DFT results

Sc2NiRu5B2 in P4/mbm, #127; r2SCAN; computed band gap 0.00 eV
TlFeBr5 in P-1, #2; r²SCAN+U+rVV10; computed band gap 1.60 eV
LiTlNbCl6 in P-31c, #163; HSE06; computed band gap 1.49 eV
SmPtAs in P6_3/mmc, #194; HSE06 (remark: 4f levels left out); computed band gap 0.00 eV
Fr2LuAgF6 in Fm-3m; HSE06; computed band gap 5.13 eV
CaMg2S3 in P-3m1, #164; r2SCAN; computed band gap 3.28 eV
EuLuSe2 in R-3m, #166; HSE06; computed band gap 0.00 eV
C12H15N3O7S in P2_1, #4; HSE06; computed band gap 3.49 eV
CaZnSi2O6 clinopyroxene; HSE06; computed band gap 6.18 eV
BaSrH4 in P4/mmm, #123; r2SCAN; computed band gap 1.12 eV
Tl3Bi2SbSe6 in C2/m; r²SCAN+rVV10; computed band gap 0.15 eV
LaPd5InP2 in P4/mmm; HSE06; computed band gap 0.00 eV